ferroelectric Pca21-phase Hf<sub>0.75</sub>Zr<sub>0.25</sub>O<sub>2</sub> with uncompensated V_O (3.12% of O sites), stress-free, one Hf<sub>24</sub>Zr<sub>8</sub>O<sub>62</sub> SQS, homogeneous ferroelectric reversal along the tetragonal-mediated path; DFT-r2SCAN (remark: the same calculation in r2SCAN+rVV10 missed its lab check; real films switch at far lower fields); intrinsic coercive field from max. dE/dP along the path, forward switching 15.3 MV/cm; backward intrinsic coercive field (maximum-slope estimate from the switching path) 15.7 MV/cm
wurtzite-type AlN with indium substituted on 16.7% of the cation sites, biaxially strained (+1%) (0001) film, single Al<sub>40</sub>In<sub>8</sub>N<sub>48</sub> SQS, coherent polarization reversal through the layered hexagonal phase; DFT (LDA) (remark: the same calculation in r2SCAN+rVV10 missed its lab check; real films switch at far lower fields); intrinsic coercive field from max. dE/dP along the path, forward switching 34.4 MV/cm; backward intrinsic coercive field (maximum-slope estimate from the switching path) 34.3 MV/cm
Ce-doped polar orthorhombic ZrO<sub>2</sub> (Pca2₁) with Ce on 6.25% of cation sites, (001) thin film, in-plane biaxial strain -3%, one Zr<sub>30</sub>Ce<sub>2</sub>O<sub>64</sub> quasirandom supercell, homogeneous ferroelectric switching along the Pbcm path in which O²⁻ penetrates the cation planes; DFT-r2SCAN (remark: the same calculation in r2SCAN+rVV10 missed its lab check; real films switch at far lower fields); intrinsic coercive field from max. dE/dP along the path, forward switching 15.0 MV/cm; backward intrinsic coercive field (maximum-slope estimate from the switching path) 14.9 MV/cm
Ce-doped polar orthorhombic Hf<sub>0.5</sub>Zr<sub>0.5</sub>O<sub>2</sub> (Pca2₁) with Ce on 6.25% of cation sites, (111) thin film, in-plane biaxial strain +3%, one Hf<sub>15</sub>Zr<sub>15</sub>Ce<sub>2</sub>O<sub>64</sub> quasirandom supercell, homogeneous ferroelectric switching along the Pbcm path in which O²⁻ penetrates the cation planes; DFT-r2SCAN (remark: the same calculation in r2SCAN+rVV10 missed its lab check; real films switch at far lower fields); intrinsic coercive field from max. dE/dP along the path, forward switching 16.4 MV/cm; backward intrinsic coercive field (maximum-slope estimate from the switching path) 16.7 MV/cm